DFT results

the reaction Mo(N(CH3)2)4* + O* → Mo(CH3NCH2)(N(CH3)2)3* + OH* on Mo(111)
functional: harmonic transition-state theory on rev-vdW-DF2
remark: this method missed its lab check on barriers
base-10 logarithm of the per-site forward rate constant in s⁻¹ at 200 °C and unit coverages: 6.8
base-10 logarithm of the per-site forward rate constant in s⁻¹ at 300 °C and unit coverages: 7.8
base-10 logarithm of the per-site forward rate constant in s⁻¹ at 400 °C and unit coverages: 8.5
log₁₀(k_−1/s⁻¹), reverse step, per site with θ = 1 for each reacting adsorbate, T = 300 °C: 4.2

α-quartz SiO2 [P3221], interstitial K, net spin 1 μB at charge 0 and 0 μB at charge -1, in a metastable form at charge 0
functional: DD-r2SCAN
remark: one charge is never the lowest (negative U); such values missed their lab check
relaxation energy in charge state 0, from the equilibrium geometry of charge state -1: 2.76 eV
Huang-Rhys parameter for charge state 0, from the relaxed geometry of charge state -1: 110
effective phonon energy ħΩ in charge state 0, along the 0/-1 configuration coordinate: 24 meV
relaxation energy in charge state -1, from the equilibrium geometry of charge state 0: 2.03 eV
Huang-Rhys parameter for charge state -1, from the relaxed geometry of charge state 0: 64
effective phonon energy ħΩ in charge state -1, along the 0/-1 configuration coordinate: 28 meV

amorphous HfO2 with 6.7 OH per nm², reaction O-H* + Hf(MeCp)2Me(OMe) → O-Hf(MeCp)2Me* + MeOH (Hf(MeCp)2Me(OMe) = methoxo(methyl)bis(methylcyclopentadienyl)hafnium) at a full inhibitor layer of butanethiol (bound by BuSH + OH* → C4H9S* + H2O; 3.3 per nm²), less one molecule per cell,, 1.19 nm² cell, gas at 10 Pa
functional: transition-state theory on r2SCAN+rVV10
remark: not checked against measurements; one patch of a glass that a learned potential made; with estimated vibrations
lg(k_des/s⁻¹) for gaseous product desorption, T = 250 °C: 9.9
log10 of the fraction of impinging molecules that react at 250 °C: -4.6

gaseous SiH3CH2SiHCH3
functional: ωB97M-V//ωB97X-D3(BJ)
remark: not checked against measurements
IP_ad (cation rearranges during geometry optimization): 6.12 eV

bare Ru(0001), reaction RuCp2 → C10H9Ru* + H* (by C-H scission; RuCp2 = bis(cyclopentadienyl)ruthenium) at a full inhibitor layer of butylphosphonic acid (bound by BuPO3H2 → PC4H10O3* + ½ H2; 5.7 per nm²), less one molecule per cell,, 1.57 nm² cell, gas at 10 Pa
functional: transition-state theory on optB88-vdW//r2SCAN+rVV10
remark: not checked against measurements; an unconfirmed saddle; assumes that the H is carried off; the reference layer relaxed to a lower form; the top may be a constrained point on the way into the layer; with estimated vibrations
log10 of the site-normalised net rate (s⁻¹) at 150 °C, parallel reactions not considered: -14.8
log10 of the site-normalised net rate (s⁻¹) at 250 °C, parallel reactions not considered: -12.1
log10 of the site-normalised net rate (s⁻¹) at 350 °C, parallel reactions not considered: -10.2

c-boron nitride, nitrogen–boron divacancy (v_N–v_B), charge +1, spin 1/2, about Cs symmetry, nucleus: N with 4 B at 1.56 to 1.58 Å, 2.44 Å from the atom with the most spin, mean of 2 alike
functional: PBEsol on HSE06 geometries
¹⁴N isotropic hyperfine coupling constant: 5.43 MHz
¹⁴N anisotropic hyperfine constant b (A∥ = a + 2b): 2.21 MHz
quadrupolar coupling constant C_Q for nitrogen-14: 0.17 MHz
Voronoi spin population of the atom: 0.035 electrons

adsorbed CH3CH(CH3)NCHCH3 on Si-terminated CoSi2(111)
functional: detailed balance with unit sticking on r2SCAN+rVV10//rev-vdW-DF2
remark: the same calculation in rev-vdW-DF2 missed its lab check on binding energies
common logarithm of the desorption rate coefficient k_des in s⁻¹ at 200 °C: 4.1
common logarithm of the desorption rate coefficient k_des in s⁻¹ at 300 °C: 6.7
common logarithm of the desorption rate coefficient k_des in s⁻¹ at 400 °C: 8.5

aqueous oxidation of the Si-Si bond of SiF-Si at a corner of a ten-atom cage cut from silicon and capped with H, as on a (111) face (a cluster model of silicon) by HO2⁻, 3 further explicit waters, etchant at 1 mol/L, multistep oxidation
functional: PBE0-D3(BJ)/SMD//B3LYP-D4
remark: this method missed its lab check; the change with temperature is unreliable
log10 of the Eyring rate constant per bond (s⁻¹) at 80 °C and 1 M etchant: 3.9